Calculated properties

Task: estimate the ωB97X-D3(BJ) result for gaseous FCO⁺ (singlet, cation of: fluoroformyl radical).
Answer: C–O distance 1.114 angstrom, C–F distance 1.202 angstrom and θ_F-C-O 180 degrees

Task: estimate the ωB97X-D3(BJ) result for gaseous COCl2 (name: carbonyl chloride).
Answer: C–O distance 1.175 angstrom, C–Cl distance (center to ligand) 1.736 angstrom, ∠Cl–C–Cl 112 degrees and θ_Cl-C-O 124 degrees

Task: estimate the PBE0-D3(BJ) result for gaseous CO2.
Answer: C-O bond length 1.16 angstrom

Q: What does ωB97X-D3(BJ) give for gaseous FCO⁻ (singlet, much stretched, anion of: fluoroformyl radical)?
A: The C–O distance is 1.159 angstrom, the C–F distance is 1.882 angstrom and the θ_F-C-O is 106 degrees.